DFT results

Formula, Space group, Case, Functional, Remark, μ(Ni) at the nearest site to the fault plane [Bohr magnetons], Magnetic moment of Ni far from the fault [Bohr magnetons]
titanium, "P63/mmc, No. 194", Ti-site Ni at the energy barrier top for 1/3[-12-10] shear on (10-10), r²SCAN, this method probably overstates the magnetism, 0.23, 0.02